ScBe$_5$ in P6/mmm by r2SCAN meta-GGA -> occupation n_3d per Sc atom 1.7, occupied Sc 3d band center relative to the Fermi level -1.74 eV
CaGe(PO$_4$)$_2$ in C2/m by r2SCAN meta-GGA -> occupation n_4s per Ge atom 0.6, barycentre of the filled part of the Ge 4s band referenced to the valence band edge E$_v$ -9.78 eV, occupation n_4p per Ge atom 1.0, barycentre of the filled part of the Ge 4p band referenced to the valence band edge E$_v$ -6.78 eV, occupation n_3p per P atom 1.1, barycentre of the filled part of the P 3p band referenced to the valence band edge E$_v$ -5.35 eV